Simulation summary

With DFT-r2SCAN, we obtain for a pair made of substitutional C on the N site and a N vacancy defect in cubic boron nitride (charge +2, atom: C with 4 B at 1.48 to 1.64 Å, part of the defect) a ground-state q$_{Bader}$(C) of -2.45 e. With r²SCAN on r²SCAN+rVV10 geometries, we obtain for a C atom (in CH3; bonded to 3 H, and to Al of the surface; one of 2 alike) of reacted AlMe3 (split into CH3Al (on O) and 2 × CH3 (on Al)) on bare (0001) surface of α-Al$_{2}$O$_{3}$ (coverage = 0.73/nm2) (remark: other products may be lower) a ground-state partial charge on C from Bader analysis of -0.71 e, a Bader charge on core-ionised C, counting the hole's positive charge of -1.35 e, a number of electrons gained by the adsorbate on core-hole formation from Bader analysis, which overestimates the charge transfer of 0.16 and a max–min spread in initial-state C 1s chemical shifts among like atoms of 0.07 eV. Calculations on a C atom (in C2H6NSi; bonded to 2 H, N and Si) of the adsorbed product of the step O-SiH(NMe2)2* → O-SiH(NMeCH2)* + HNMe2 (earlier: SiH(NMe2)3 binds at O-H and loses NMe2 as HNMe2) on (101) surface of α-cristobalite SiO$_{2}$ with a single-silanol density of 4.9 nm⁻² (coverage = 0.61/nm2) with r²SCAN on r²SCAN+rVV10 geometries (remark: the product may have lower forms) yield a ground-state partial charge on C from Bader analysis of -0.43 e, a Bader charge on core-ionised C, counting the hole's positive charge of -1.06 e and a number of electrons gained by the adsorbate on core-hole formation from Bader analysis, which overestimates the charge transfer of 0.12. With r²SCAN on r²SCAN+rVV10 geometries, we obtain for a C atom (in C8H10ORu; bonded to 2 H, C and Ru) of reacted RuCpEt(CO)2 (split into C8H10ORu (on Ru) and CO (on Ru)) on bare Ru(0001) surface (coverage = 0.99/nm2) (remark: other products may be lower) a ground-state partial charge on C from Bader analysis of -0.14 e, a Bader charge on core-ionised C, counting the hole's positive charge of -1.03 e and a number of electrons gained by the adsorbate on core-hole formation from Bader analysis, which overestimates the charge transfer of 0.73. With r²SCAN on r²SCAN+rVV10 geometries, we obtain for a C atom (in CH3In; bonded to 3 H and In) of reacted InMe3 (split into CH3In (on W) and 2 × CH3 (on W)) on bare W(110) surface (coverage = 0.88/nm2) (remark: other products may be lower) a ground-state partial charge on C from Bader analysis of -0.35 e. Calculations on a C atom (in C9H17N2Zr; bonded to H, 2 C and Zr; one of 5 alike) of the adsorbed product of the step O-H* + ZrCp(NMe2)3 → O-Zr(C5H5)(NMe2)2* + HNMe2 on hydroxylated (0001) surface of hexagonal La$_{2}$O$_{3}$ with 10.0 OH groups per nm² (coverage = 0.83/nm2) with r²SCAN on r²SCAN+rVV10 geometries (remark: one of several forms of this termination; the surface is metastable, as it has a lower form; the product may have lower forms; a little less sure, as it converged slowly) yield a Bader charge on core-ionised C, counting the hole's positive charge of -1.27 e and a number of electrons gained by the adsorbate on core-hole formation from Bader analysis, which overestimates the charge transfer of 0.16. Calculations on a pair made of a C self-interstitial and H in an interstitial position in 4H-silicon carbide (4H polytype, -1 charge state, C site with 4 Si neighbors at 1.88–1.90 Å) with DFT-r2SCAN yield a Bader charge of one C atom 2.4 Å from the defect center of -2.70 e, a Bader charge of one Si atom 2.5 Å from the defect center of 2.71 e, a Bader charge of one Si atom 2.6 Å from the defect center of 2.70 e, a Bader charge of one C atom 2.6 Å from the defect center of -2.69 e, a Bader charge of one Si atom 2.8 Å from the defect center of 2.72 e and a Bader charge of one C atom 2.9 Å from the defect center of -2.73 e. Calculations on a C atom (in C2H5; bonded to 2 H and C, and to Ir of the surface) of reacted GaEt3 (split into C2H5Ga (on Ir and O), C2H5 (on O) and C2H5 (on Ir)) on O-covered Ir(111) (0.25 ML, fcc sites, 2×2) (coverage = 0.98/nm2) with r²SCAN on r²SCAN+rVV10 geometries (remark: other products may be lower) yield a ground-state partial charge on C from Bader analysis of -0.13 e, a Bader charge on core-ionised C, counting the hole's positive charge of -1.07 e and a number of electrons gained by the adsorbate on core-hole formation from Bader analysis, which overestimates the charge transfer of 0.75. With r²SCAN on r²SCAN+rVV10 geometries, we obtain for a C atom (in C7H18NSi, which has no bond to the surface; bonded to 3 H and Si; C-Si 1.87 Å) of reacted trimethyl(pyrrolidino)silane (turned into C7H18NSi (with H from the slab, with no bond to the surface)) on O-terminated TiN(111) (1 ML of O on the sites of the next N layer, with H on one third of the O atoms) (coverage = 1.08/nm2) (remark: an idealized termination; other products may be lower) a ground-state partial charge on C from Bader analysis of -0.70 e. Calculations on a C atom (bonded to 2 H, O and C) of intact adsorbed EtOH on clean Si-Co-Si trilayer-terminated CoSi$_{2}$(111) (coverage = 0.91/nm2) with r²SCAN on r²SCAN+rVV10 geometries yield a ground-state partial charge on C from Bader analysis of 0.41 e, a Bader charge on core-ionised C, counting the hole's positive charge of -0.69 e and a number of electrons gained by the adsorbate on core-hole formation from Bader analysis, which overestimates the charge transfer of 0.48. Calculations on a C atom (in C4F6; bonded to 2 F and 2 C; one of 2 alike) of reacted octafluorocyclobutane (split into C4F6 (on Ta) and 2 × F (on Ta)) on clean c-TaN(100) with a distorted structure (coverage = 0.65/nm2) with r²SCAN on r²SCAN+rVV10 geometries (remark: the thin slab distorts; the surface is metastable, as it has a lower form; other products may be lower) yield a ground-state partial charge on C from Bader analysis of 1.22 e, a Bader charge on core-ionised C, counting the hole's positive charge of 0.15 e and a number of electrons gained by the adsorbate on core-hole formation from Bader analysis, which overestimates the charge transfer of 0.87. With r²SCAN on r²SCAN+rVV10 geometries, we obtain for a C atom (in C12H33HfN4; bonded to 3 H and N; one of 4 alike) of reacted Hf(NEtMe)4 (turned into C12H33HfN4 (with H from the slab, on O and Zr)) on hydroxylated monoclinic ZrO$_{2}$(-111) surface (4.5 bridging OH/nm²) (coverage = 0.75/nm2) (remark: other products may be lower) a ground-state partial charge on C from Bader analysis of 0.37 e, a Bader charge on core-ionised C, counting the hole's positive charge of -0.77 e, a number of electrons gained by the adsorbate on core-hole formation from Bader analysis, which overestimates the charge transfer of 0.15 and a max–min spread in initial-state C 1s chemical shifts among like atoms of 0.37 eV.